First-principles data

BeMg3SeTeS2 (Cm), +1.6% uniaxial strain along [010]
functional: DFT (r2SCAN)
static dielectric constant ε0: 7.4

ordered In0.6Ga0.2Al0.2P (No. 160)
functional: DFT (PBEsol)
remark: doubtful
static dielectric constant ε0: 13.2

ScYNa2Te4 (No. 10)
functional: DFT (PBEsol)
remark: doubtful
static dielectric constant ε0: 17.9

BiTlMgCl6 (No. 149), ε_biax = -1.2% in the (11-20) plane
functional: DFT (PBEsol)
static dielectric constant ε0: 10.4

BiTlF4 (No. 166)
functional: DFT (PBEsol)
remark: doubtful: two programs disagree under PBEsol
static dielectric constant ε0: 40.0

Zn2CdBe2S5 (No. 160)
functional: DFT (PBEsol)
static dielectric constant ε0: 8.9

ordered Ba0.25Ca0.75Se (No. 194)
functional: DFT (PBEsol)
static dielectric constant ε0: 12.1

Al2In2Sc3N7 (No. 166)
functional: DFT (PBEsol)
remark: doubtful
static dielectric constant ε0: 37.0